First-principles data

With HSE06@PBE, we obtain for In5GaTe2Se4 (space group Cm) a computed band gap of 0.55 eV.
With GGA-PBEsol, we obtain for the MgGdGa (10-10) surface (space group P-62m) (film thickness 18.8 Å) an E_vac − EF of 3.19 eV.
With MACE-MPA-0+D3(BJ) (machine-learned potential), we obtain for the Rh2O3(II)-type In2O3 (010) surface (film thickness 8.4 Å) a specific surface energy of 1.60 J m-2.
Calculations on a freestanding sheet of PtSe2 with LDA yield a computed largest eigenvalue gap in the neighborhood of the Fermi level of 1.319 eV and a computed energy gap between occupied and unoccupied states of 1.319 eV.